{"compound": "In1 Pd6 V1", "space_group": "P4/mmm", "method": "r²SCAN", "net spin moment [Bohr magnetons per atom]": 0.1}
{"compound": "Ni3 Ru1 Si8", "space_group": "Pm-3m", "system": "(001) in-plane biaxial strain of +2.4%", "method": "r²SCAN", "ρ(300 K) [μΩ cm]": 16}
{"compound": "Ca1 Cs2 Mg1 Se6 Y2", "space_group": "Amm2", "method": "r²SCAN", "electron effective mass m* [m_0]": 0.83}
{"compound": "Hg1 I1 In1", "space_group": "F-43m", "method": "r²SCAN", "theoretical electronic band gap [eV]": 1.8}